formula  space group  system  functional  remark  result
amorphous InGaZnO_x (In/Ga/Zn molar ratio 2/1/1)  -  O atom (bonded to 3 In and 1 Zn; 3.17 Å from the defect) at an O vacancy (charge 0; the missing O was bonded to 3 In and 1 Zn; nearest metals In at 1.8 Å, In at 2.0 Å, Zn at 2.1 Å, In at 2.6 Å and Ga at 3.3 Å)  HSE06 on r²SCAN geometries  such values missed their lab check; a learned potential made the glass  ¹⁷O QCC (C_Q) 2.39 MHz
amorphous InGaZnO_x (In/Ga/Zn molar ratio 1/1/4)  -  In atom (bonded to 6 O at 2.13 to 2.36 Å), defect-free, quenched sample 4  LAK on r²SCAN geometries  such values missed their lab check, which had only other elements; a learned potential made the glass  ¹¹⁵In quadrupole coupling C_Q (eQV_zz/h) -193 MHz
gas-phase dissociative ionization e⁻ + SeCl(NMe2) → Se(NMe2) + Cl⁺ + 2 e⁻  -  -  PBE0-D3(BJ)//ωB97X-D3(BJ)  not checked against measurements  thermochemical threshold Eth(0 K) 15.54 eV
heavily Ga-doped 4H-SiC (P6_3mc) with 6.25% substitution on the C sublattice (3.0×10²¹ cm⁻³)  -  periodic array of neutral dopants, site beside 4 Si (hexagonal), at the undoped r2SCAN lattice, site symmetry 3m, no spin-orbit coupling  HSE06 on r²SCAN geometries  not checked against measurements; another form is close in energy, and other methods may prefer it; the valence band edge is ill-defined  computed mean energy of the second-lowest majority-spin impurity band in the gap (above the valence band edge) 1.60 eV; computed bottom of the second-lowest majority-spin impurity band in the gap (above the valence band edge) 0.54 eV; computed top of the second-lowest majority-spin impurity band in the gap (above the valence band edge) 2.38 eV; filling of the second-lowest majority-spin impurity band in the gap 94 %; share on Ga of the second-lowest majority-spin impurity band in the gap 36 %; neighbor-atom character around Ga of the second-lowest in-gap impurity band in the majority-spin channel 30 %
Ga1 In1 O4 Zn1  R3m, #160  Be-on-Ga substitution (BeGa), ordered model, charge -1, no free-carrier scattering, 1e20 defects/cm³, 300 K, relaxation-time approximation  PBEsol (partly with r²SCAN force constants) + T-matrix and Boltzmann transport  the same calculation in r2SCAN missed its lab check on dopants that give free carriers; the defect's scattering is probably a little low; the real, disordered material conducts heat much less well  cut-off frequency below which phonon modes account for 50% of the lattice heat conduction 1.4 THz; phonon mean free path Λ corresponding to a normalized cumulative thermal conductivity of 50% 240 nm
gaseous MoCl(PMe3)⁺  -  quintet, cation of: chloro(trimethylphosphine)molybdenum  ωB97X-D3(BJ)  -  zero-point vibrational energy (ZPVE) 3.176 eV
amorphous InGaZnO_x (In/Ga/Zn molar ratio 3/2/1)  -  In atom (bonded to 6 O at 2.11 to 2.23 Å), defect-free, quenched sample 2  r²SCAN with semicore states  such values missed their lab check, which had only other elements; a learned potential made the glass  ¹¹⁵In quadrupole coupling C_Q (eQV_zz/h) -130 MHz
bare Ru(0001)  -  reaction Hf(NEtMe)4 → Hf(NEtMe)3* + NEtMe* (Hf(NEtMe)4 = tetrakis(ethylmethylamido)hafnium) at a full inhibitor layer of bis(dimethylamino)dimethylsilane (bound by SiMe2(NMe2)2 → SiC6H17N2* + ½ H2; 1.9 per nm²), less one molecule per cell,, 1.57 nm² cell  optB88-vdW//r²SCAN+rVV10  not checked against measurements; an unconfirmed saddle  saddle-point energy relative to the isolated reactants 0.06 eV; activation barrier from the adsorbed state 1.64 eV; shift of the transition-state energy by the inhibitor, inhibited less uninhibited surface, each at its best site 2.38 eV
amorphous oxide of Ga and Zn in the atomic ratio 1:1  -  O atom (bonded to 1 Ga and 2 Zn; 3.42 Å from the defect) at an O vacancy (charge 0; the missing O was bonded to 1 Ga and 3 Zn; nearest metals Ga at 1.6 Å, Zn at 1.8 Å, Zn at 2.5 Å, Zn at 2.7 Å and Ga at 3.6 Å)  r2SCAN meta-GGA  not checked against measurements; a learned potential made the glass; with the core hole its sign may differ  O 1s binding energy shift in the initial-state approximation, relative to the O mean in the pristine film -0.47 eV; initial-state ΔBE(O 1s) vs. the same atom without the defect 0.00 eV
Si(001)-2×1 surface without adsorbates  -  band of the Sb-H stretch of SbH2 bonded to Si (the higher in wavenumber of 2 such; one mode per cell) at the reacting site after the step SbH3(g) → SbH2* + H* (at the two atoms of one dimer (bare Si and bare Si)), 2.4 nm² cell  r²SCAN+rVV10  the product may have lower forms  harmonic normal-mode frequency 1914 cm^-1; anharmonic wavenumber estimated from a Morse potential 1841 cm^-1; harmonic vibrational frequency upon H-to-D isotopic substitution 1359 cm^-1
V_N near the Si3N4/GaN interface on the polar faces of GaN  -  3.3 Å into the GaN from interface 2, the N face, (000-1), of GaN against Si3N4, at a site bonded to 4 Ga, Fermi level at the VBM of GaN, against N2 molecules  HISS  one site in one model; not checked against measurements  formation energy, charge state +3 -1.38 eV; formation energy, charge state +2 -0.33 eV; formation energy, charge state +1 0.71 eV; formation energy, charge state 0 4.11 eV; formation energy, charge state -1 7.59 eV
gaseous PtF  -  name: platinum monofluoride  ωB97M-V//ωB97X-D3(BJ)  -  Pt 6s weight in the excess-electron MO of the relaxed anion 58 %; Pt 5d weight in the excess-electron MO of the relaxed anion 39 %; RMS radius of the excess-electron orbital in the relaxed anion 1.6 Å
sapphire (Al2O3)  -  vacant Al site (VAl), charge 0, spin 3/2, about C3 symmetry, nucleus: Al with 6 O at 1.76 to 2.08 Å, 1.94 Å from the atom with the most spin, mean of 3 alike  HSE06 hybrid DFT  the ground state is unsure; the isotropic part lacks core polarization  isotropic component of the aluminum-27 hyperfine interaction -5.44 MHz; ²⁷Al dipolar hyperfine coupling b (A∥ = a_iso + 2b) 0.45 MHz
diamond-cubic Ge  -  complex of a lattice vacancy and Ga on a lattice site (VGe–GaGe), net spin 1 μB at charge -2 and 0 μB at charge -3  DD-r²SCAN  depends on the cell's size; such values missed their lab check  PL band width W(0 K) for hole capture by the -3 state 0.05 eV
amorphous oxide of In and Ga in the atomic ratio 1:1  -  O atom (bonded to 2 In and 2 Ga at 1.86 to 2.52 Å), defect-free, quenched sample 2  LAK on r²SCAN geometries  such values missed their lab check; a learned potential made the glass  ¹⁷O QCC (C_Q) 4.09 MHz
slab model of the orthorhombic Pca21 ZrO2 (100) surface (free-standing, 7 cation layers)  -  polar axis c, bare  r²SCAN+rVV10  this method missed its lab check  cation interlayer relaxation Δd_1,2 vs. bulk (counted from the surface inward, top and bottom averaged) 1.2 %; cation interlayer relaxation Δd_2,3 vs. bulk (counted from the surface inward, top and bottom averaged) 0.8 %; cation interlayer relaxation Δd_3,4 vs. bulk (counted from the surface inward, top and bottom averaged) 0.5 %